First-principles data

Q: What does PBEsol+DMFT give for a Ge$_{\mathrm{Si}}$ center (6-fold site) in Zr$_2$Ni$_{12}$Si$_7$ in P-3 (site fraction 1/14)?
A: The maximum PM-phase persistent d-shell moment is 0.062 Bohr magnetons and the maximum instantaneous local moment of a d shell is 0.994 Bohr magnetons.

Q: What does SG4 give for the (10-11) surface of Pt2Sn3 in R-3c (5.6 Å film) (remark: doubtful: it includes the strain energy of another functional's geometry)?
A: The surface energy γ is 0.79 J/m^2.

Task: estimate the MS1 result for a Mg$_{\mathrm{Be}}$ center in Sr$_3$BeN$_2$O in P4/mmm (site fraction 1/4).
Answer: ΔE$_{sub}$ 2.38 eV

Q: What does PET-MAD-S 1.6 (machine-learned potential) give for CuAg$_3$Ge$_4$P$_4$S$_4$ in R3m?
A: The c$_{44}$ is 28.92 GPa, the frequency of the highest optical mode at Γ in the computed cell is 430.9 cm⁻¹, the mixing enthalpy with respect to R3m CuGePS and R3m AgGePS is 15.85 meV per atom, the ν$_{VRH}$ is 0.310, the longitudinal wave speed c$_L$ in a polycrystal is 4.826 km/s and the aggregate shear-wave velocity V$_S$ is 2.530 km/s.

Task: estimate the BEEF-vdW result for the (11-20) facet of Hf$_4$GaGeC$_2$ in P-6m2 (8.2 Å thick film).
Answer: electronic DOS in a window of about ±0.2 eV centered on the Fermi energy 0.620 states/eV per atom

Task: estimate the LDA result for Ti$_2$Co$_3$NiSi$_4$ in C222.
Answer: electronic DOS in a window of about ±0.4 eV centered on the Fermi energy 0.699 states/eV per atom

Q: What does r²SCAN give for a Ge$_{\mathrm{Si}}$ center (site 3 of 3) in Ca$_4$Au$_5$Si$_3$ in Cm (site fraction 1/9)?
A: The electronic DOS in a window of about ±0.4 eV centered on the Fermi energy is 0.305 states/eV per atom.

Task: estimate the r2SCAN+D3(BJ)-ATM result for Sr$_2$La$_2$O$_5$ in Cmce.
Answer: formation energy from the elements -3.36 eV atom⁻¹

Q: What does r2SCAN+rVV10 give for a Cu$_{\mathrm{Pt}}$ center in LaPt$_4$Ag in F-43m (site fraction 1/16)?
A: The electronic DOS in a window of about ±0.4 eV centered on the Fermi energy is 0.558 states/eV per atom.

Task: estimate the HSE06 result for the (110) facet of Co$_3$CuAl$_4$ in P4/mmm (4.0 Å thick film) (remark: doubtful: it includes the strain energy of another functional's geometry).
Answer: surface energy γ 2.23 J/m^2

Task: estimate the GGA-PBEsol result for Co$_2$Pd$_3$Pt$_5$Cu$_6$ in P1.
Answer: magnetization M 0.29 Bohr magnetons per atom

Task: estimate the GGA-PBEsol result for a Pb$_{\mathrm{Ru}}$ center in pyrochlore Lu$_2$Ru$_2$O$_7$ (site fraction 1/8) (remark: doubtful).
Answer: electronic DOS in a window of about ±0.4 eV centered on the Fermi energy 0.446 states/eV per atom, degree of spin polarisation around E$_F$ -41.48 %, total spin moment per cell 9.668 Bohr magnetons and maximum local spin moment 1.201 Bohr magnetons

Task: estimate the GGA-PBEsol result for the (100) facet of Mg$_7$Sn in I4/mmm (11.2 Å thick film).
Answer: computed E$_{gap}$ 0.00 eV

Task: estimate the GGA-PBEsol result for a (100) thin film of TiNiSi$_2$ (around 11 Å in thickness, indices relative to the ordered structure's axes, outermost Ti exchanged for Ta).
Answer: electronic DOS in a window of about ±0.2 eV centered on the Fermi energy 0.661 states/eV per atom

Q: What does LDA give for Ga$_2$AlN$_2$P in P6$_3$mc?
A: The electronic DOS in a window of about ±0.4 eV centered on the Fermi energy is 0.054 states/eV per atom.

Q: What does GGA-PBEsol give for a W$_{\mathrm{Au}}$ center in B11 TiAu (site fraction 1/16)?
A: The electronic DOS in a window of about ±0.4 eV centered on the Fermi energy is 0.718 states/eV per atom.

Task: estimate the GGA-PBEsol result for Ni$_5$CuAl$_4$ in P4/mmm.
Answer: G$_{Hill}$ 59.56 GPa, isotropic Young's modulus in the Voigt–Reuss–Hill (VRH) scheme 160.7 GPa, c$_{11}$ 196.4 GPa, c$_{12}$ 177.8 GPa, c$_{13}$ 154.2 GPa and c$_{33}$ 234.3 GPa

Q: What does PBEsol+DMFT give for hexagonal perovskite Ba$_3$LaRu$_2$O$_9$?
A: The maximum PM-phase persistent d-shell moment is 1.797 Bohr magnetons and the maximum instantaneous local moment of a d shell is 2.240 Bohr magnetons.

Q: What does WC give for PtAu$_3$ in Pmmm (remark: doubtful: it includes the strain energy of another functional's geometry)?
A: The formation energy from the elements is 0.03 eV atom⁻¹.

Q: What does GGA-PBEsol give for a V$_{\mathrm{Co}}^{0}$ center (next to 10 Co and 2 Ti) in TiCo$_8$ in I4/mmm (27 atoms per supercell) (remark: doubtful)?
A: The electronic DOS in a window of about ±0.4 eV centered on the Fermi energy is 1.166 states/eV per atom, the degree of spin polarisation around E$_F$ is -52.91 %, the total spin moment per cell is 30.26 Bohr magnetons and the maximum local spin moment is 1.545 Bohr magnetons.

Task: estimate the r²SCAN result for the (101) facet of Co$_5$BSi$_2$ in I4/mcm (3.8 Å thick film).
Answer: surface energy γ 2.08 J/m^2

Task: estimate the PET-OMat-S (machine-learned potential) result for a Vac$_{\mathrm{V}}^{0}$ center (site 2 of 2) in Ta$_3$NbV$_2$C$_6$ in P4mm (48-atom host supercell, chemical potentials taken from the elemental phases).
Answer: E$_{form}$ 3.72 eV

Task: estimate the r²SCAN result for the (11-20) facet of Pb$_2$CdSnTe$_4$ in R3m (11.2 Å thick film).
Answer: surface energy γ 0.29 J/m^2

Task: estimate the LDA result for Ti substituting for Nb in NbVGe2Sb2 in P4mm (1 in 4).
Answer: electronic DOS in a window of about ±0.4 eV centered on the Fermi energy 0.402 states/eV per atom